Within PBEsol, Sc2In2AlN5 [R3m] is found to have a volume per atom of 11.2 Å³ per atom.

Sn2VS2Se4 [C2/m] was studied in PBE+D3(BJ), where its volume per atom equals 22.4 Å³ per atom.

Within PBEsol, AgAuSn [I4mm] is found to have a volume per atom of 19.3 Å³ per atom.

Zn3CdMg2O6 [P31m] was studied in AM05, where its volume per atom equals 12.6 Å³ per atom.

Al4PAs3 [Pmm2] was studied in GFN1-xTB (tight binding), where its volume per atom equals 21.5 Å³ per atom.

CoMn [P-6m2] was studied in WC, where its volume per atom equals 10.1 Å³ per atom.

ZnNi2Fe [Pmmm] was studied in PBEsol, where its volume per atom equals 11.2 Å³ per atom.

Within GFN1-xTB (tight binding), GaAlB10N10As2 [P1] is found to have a volume per atom of 12.4 Å³ per atom.

MoTa2CN2 [Pm] was studied in r²SCAN, where its volume per atom equals 11.4 Å³ per atom.

Within SevenNet-l3i5 (machine-learned potential), spinel Ga2MgO4 is found to have a volume per atom of 10.8 Å³ per atom.

BiPtTe [P213] was studied in MACE-MPA-0 (machine-learned potential), where its volume per atom equals 25.9 Å³ per atom.

Within revPBE, PtNi [R-3m] is found to have a volume per atom of 13.8 Å³ per atom.